When intermetallic Pd<sub>4</sub>AuSn (C2) is calculated with DFT-PBEsol, the formation energy is -0.35 eV per atom.
When intermetallic Mg<sub>2</sub>CdSc<sub>6</sub>In<sub>3</sub> (C2/m) is calculated with PET-OMat-S (machine-learned potential), the bulk modulus B is 60 GPa.
We ran DFT-PBEsol on barium rhodium silicide (Ba<sub>2</sub>Rh<sub>2</sub>Si) (R-3m) and found that its formation energy is -0.55 eV per atom.
We ran MACE-MPA-0+D3(BJ) (machine-learned potential) on Al<sub>3</sub>As<sub>2</sub>Bi (Imm2) (using the Al<sub>3</sub>As<sub>2</sub>Sb cell parameters) (remark: without LO-TO splitting) and found that its maximum zone-center phonon frequency (no LO-TO splitting) is 365 cm-1.
We ran DFT-r2SCAN on Rb2PdF2Br2 (Pmm2) and found that its average electron effective mass is 1.20 mₑ.
We ran DFT-PBEsol on titanium tantalum indium carbide (TiTaInC) (P-6m2) and found that its formation energy is -0.65 eV per atom.
We ran HSE06+BSE on AlB2N3 (Cm) (at 4 GPa) and found that its E<sub>b</sub> (lowest direct exciton) is 0.365 eV, its lowest bright exciton energy is 4.223 eV and its index of refraction at 589 nm (excitons included) is 2.305.
When K2BaMoWO8 (R3m) is calculated with CHGNet 0.3.0 (machine-learned potential), the mean atomic volume is 18.5 Å³ per atom.
When intermetallic NiCuZnAl (F-43m) (using the PdCuZnAl cell parameters) is calculated with DFT (LDA), the electronic DOS in a window of about ±0.2 eV centered on the Fermi energy is 0.346 states/eV per atom, the ⟨v<sub>F</sub>⟩ is 9.108 10⁵ m/s and the largest single-site spin moment (m<sub>max</sub>) is 0.000 μB.
When L12 Pt3Ag (Pm-3m) is calculated with BEEF-vdW (remark: doubtful), the ⟨v<sub>F</sub>⟩ is 3.656 10⁵ m/s.
When MgZnC<sub>2</sub>N<sub>4</sub> (R-3m) (superlattice, 1/1 stacking) is calculated with DFT-r2SCAN, the direction-averaged lattice contribution to the thermal conductivity at room temperature is 7.131 W/(m K), the lattice contribution to the thermal conductivity normal to the c axis at room temperature is 7.280 W/(m K), the c-axis κ<sub>lat</sub> at room temperature is 6.835 W/(m K) and the average κ<sub>L</sub> at room temperature (isotopically pure) is 7.196 W/(m K).
We ran DFT-PBEsol on MgGe<sub>3</sub>S<sub>2</sub>Se<sub>2</sub> (R-3m) and found that its elastic stiffness c13 is 47.31 GPa, its elastic stiffness c33 is 112.4 GPa, its elastic stiffness c44 is 59.39 GPa, its Voigt-Reuss-Hill Poisson ratio ν<sub>VRH</sub> is 0.232, its isotropic aggregate V<sub>P</sub> is 5.235 km s⁻¹ and its transverse acoustic velocity v<sub>T</sub> in polycrystalline form is 3.094 km s⁻¹.
We ran DFT (LDA) on Cs<sub>2</sub>KAt<sub>3</sub> (P-3m1) and found that its lowest zone-center optical phonon frequency (negative if imaginary) is 34.29 cm-1.
We ran r2SCAN+D3(BJ)-ATM on magnesium zirconium titanium oxide (Mg<sub>2</sub>ZrTiO<sub>6</sub>) (C2/m) and found that its formation energy is -3.21 eV per atom.
We ran PET-OMAD-S (machine-learned potential) on AgGaO<sub>2</sub> (silver gallium oxide) (C2/m) and found that its Debye characteristic temperature from elastic data is 367.6 K.
We ran DFT-PBEsol on NaK2AgO2 (I4/mmm) and found that its ε<sub>s</sub> is 10.4.
When Hf<sub>3</sub>Zr<sub>2</sub>S<sub>6</sub>Se<sub>4</sub> (P3m1) (P = 2 GPa) is calculated with rev-vdW-DF2, the mean atomic volume is 22.3 Å³ per atom.
When rubidium palladium sulfide (Rb<sub>2</sub>PdS<sub>2</sub>) (Immm) ([100] axis strained by +1%, remaining dimensions unchanged) is calculated with DFT-r2SCAN, the mean distance to the closest neighbouring atom is 2.796 Å, the minimum distance from S to its nearest neighbors is 2.398 Å and the first-shell S bond distance (max.) is 2.398 Å.
We ran SOGGA on Cd2Zn2S3Te (R3m) and found that its mean atomic volume is 23.6 Å³ per atom.
When intermetallic Sc<sub>3</sub>NiCu<sub>2</sub> (P4/mmm) is calculated with MGGAC, the electronic DOS in a window of about ±0.2 eV centered on the Fermi energy is 0.660 states/eV per atom.
When intermetallic Li<sub>2</sub>RhGa (F-43m) is calculated with DFT-PBEsol, the electronic DOS in a window of about ±0.2 eV centered on the Fermi energy is 0.328 states/eV per atom, the ⟨v<sub>F</sub>⟩ is 7.795 10⁵ m/s, the isotropically averaged Drude plasma energy is 6.550 eV and the bulk resistivity × MFP, directional mean is 9.484 10⁻¹⁶ Ω m².
When intermetallic HfTiIr<sub>6</sub> (Fm-3m) is calculated with DFT-PBEsol, the mean atomic volume is 14.6 Å³ per atom.
We ran WC on Sn5C (P3m1) and found that its electronic DOS in a window of about ±0.2 eV centered on the Fermi energy is 0.277 states/eV per atom.
We ran r2SCAN0 on Ga<sub>2</sub>AsSb (P3m1) and found that its calculated electronic band gap is 0.94 eV. As measured, GaAs0.5Sb0.5 (alloy, F-43m) has a band gap of 0.81 eV.
We ran HISS on intermetallic Mg<sub>2</sub>La<sub>2</sub>Pd (I4/mmm) (remark: without LO-TO splitting) and found that its maximum zone-center phonon frequency (no LO-TO splitting) is 215 cm-1.
We ran DFT-PBEsol on AlInGa2N2As2 (Pm, no. 6) ((001) biaxial strain, ε∥ = +4.5%, ε⊥ = 0) (remark: without LO-TO splitting) and found that its maximum zone-center phonon frequency (no LO-TO splitting) is 516 cm-1.
When CsYIn<sub>2</sub>I<sub>4</sub>Br<sub>2</sub> (P1) (uniaxial strain ε = +1% along [001]) is calculated with PET-OMat-S (machine-learned potential), the mean atomic volume is 48.9 Å³ per atom.
When In<sub>4</sub>P<sub>2</sub>AsSb (P3m1) (-3% biaxial strain parallel to (0001), zero out-of-plane strain) is calculated with DFT-PBEsol, the strain energy E<sub>s</sub> is 22.70 meV per atom and the average in-plane normal stress (+ tensile, − compressive) is -4.565 GPa.
We ran r2SCAN+SOC on intermetallic HfAgZn<sub>2</sub> (Fm-3m) and found that its formation energy is -0.07 eV per atom.
When titanium platinum silicide (Ti<sub>2</sub>PtSi<sub>2</sub>) (P4/mbm) is calculated with DFT-r2SCAN, the formation energy is -0.95 eV per atom.
We ran DFT-HSE06 on Cd2Sn2As2BiSb (C2) and found that its mean atomic volume is 32.2 Å³ per atom.
When calcium platinum manganese silicide (CaPtMnSi<sub>2</sub>) (I-4m2) is calculated with DFT-PBEsol (remark: without LO-TO splitting), the maximum zone-center phonon frequency (no LO-TO splitting) is 375 cm-1.